DFT results

We ran r²SCAN on BiAuO3 (space group Cmcm) and found that its number of electrons in occupied 6s states per Bi atom is 1.9, its VBM-referenced center of mass of the occupied Bi 6s partial DOS is -9.27 eV, its number of electrons in occupied 6p states per Bi atom is 1.3, its VBM-referenced center of mass of the occupied Bi 6p partial DOS is -4.46 eV, its number of electrons in occupied 5d states per Au atom is 8.8 and its VBM-referenced center of mass of the occupied Au 5d partial DOS is -4.49 eV.